First-principles data

Compound & System & Method & Remark & net Bader charge of the reacting Hf atom at the TS [e] & net Bader charge of the reacting Cl atom at the TS [e] \\
\hline
a-HfO$_{2}$ (6.7 OH/nm²) & reaction O-H* + HfCl4 → O-HfCl3* + HCl at a full inhibitor layer of hexafluoroacetylacetone (enol) (bound by Hhfac + OH* → C5HO2F6* + H2O; 2.5 per nm²), less one molecule per cell,, supercell area of 1.19 nm² & r2SCAN+rVV10 & one patch of a glass that a learned potential made; the reference layer relaxed to a lower form & 2.51 & -0.36 \\